Calculated properties

According to SevenNet-l3i5 (machine-learned potential), Pd4GePb (P-6m2) has a formation energy of -0.31 eV per atom.